Compound	Space group	Case	Theory	Remark	Anisotropic component (A∥ − A_iso)/2 of the ⁹¹Zr hyperfine tensor [MHz]
monoclinic ZrO2	P21/c	S on O's site, charge +3, spin 1/2, on the O site with 3 Zr at a mean 2.09 Å, about C1 symmetry, nucleus: Zr with 6 O at 2.03 to 2.30 Å and 1 S at 2.98 Å, 2.98 Å from the atom with the most spin	HSE	this charge is never the stable one; the isotropic part lacks core polarization	-3.44